| Crystal | Method | Remark | Result |
|---|---|---|---|
| RbErO₂(101̄4)/SrMg₂N₂(101̄1) heterointerface | r2SCAN+rVV10 with HSE06 band edges | 4f levels left out | valence band offset (RbErO₂ relative to SrMg₂N₂) -2.18 eV; conduction band offset (RbErO₂ relative to SrMg₂N₂) -0.0382 eV |
| P42/mnm SnO2(110) on Pn-3m SiC2N4(110) | r2SCAN+rVV10 with HSE06 band edges | - | valence band offset (SnO₂ relative to SiC₂N₄) 0.556 eV; conduction band offset (SnO₂ relative to SiC₂N₄) -2.15 eV |
| 4H SiC(112̄0)/ZnSiN₂(010) heterointerface | r2SCAN+rVV10 with HSE06 band edges | - | valence band offset (SiC relative to ZnSiN₂) 1.63 eV; conduction band offset (SiC relative to ZnSiN₂) -0.108 eV |
| NaF(100)/ScAl₃C₃(101̄0) heterointerface | r2SCAN+rVV10 with HSE06 band edges | - | valence band offset (NaF relative to ScAl₃C₃) -5.80 eV; conduction band offset (NaF relative to ScAl₃C₃) 2.30 eV |
| MgBr₂(0001)/InGaO₃(0001) heterointerface | r2SCAN+rVV10 with HSE06 band edges | - | valence band offset (MgBr₂ relative to InGaO₃) -0.0345 eV; conduction band offset (MgBr₂ relative to InGaO₃) 2.13 eV |
| MgO(100)/AgInO₂(011̄2) heterointerface | r2SCAN+rVV10 with HSE06 band edges | - | valence band offset (MgO relative to AgInO₂) -0.833 eV; conduction band offset (MgO relative to AgInO₂) 4.24 eV |
| MgF₂(100)/cubic ZrO₂(110) heterointerface, lattice match 3 | r2SCAN+rVV10 with HSE06 band edges | - | valence band offset (MgF₂ relative to ZrO₂) -3.01 eV; conduction band offset (MgF₂ relative to ZrO₂) 1.62 eV |
| R-3c LaAlO3(11-20) on P2/c InNbO4(110) | r2SCAN+rVV10 with HSE06 band edges | - | valence band offset (LaAlO₃ relative to InNbO₄) 0.810 eV; conduction band offset (LaAlO₃ relative to InNbO₄) 1.18 eV |
| LuPO₄(100)/InN(101̄0) heterointerface | r2SCAN+rVV10 with HSE06 band edges | - | valence band offset (LuPO₄ relative to InN) -2.82 eV; conduction band offset (LuPO₄ relative to InN) 4.78 eV |
| CaS(100)/SiSe₂(110) heterointerface | r2SCAN+rVV10 with HSE06 band edges | - | valence band offset (CaS relative to SiSe₂) 0.744 eV; conduction band offset (CaS relative to SiSe₂) 1.48 eV |
| CaZn₂As₂(0001)/SrO₂(001) heterointerface | r2SCAN+rVV10 with HSE06 band edges | - | valence band offset (CaZn₂As₂ relative to SrO₂) 2.44 eV; conduction band offset (CaZn₂As₂ relative to SrO₂) -1.05 eV |
| P42/mnm SnO2(100) on R-3m Ba3V2O8(01-12) | r2SCAN+rVV10 with HSE06 band edges | - | valence band offset (SnO₂ relative to Ba₃V₂O₈) -0.810 eV; conduction band offset (SnO₂ relative to Ba₃V₂O₈) -3.30 eV |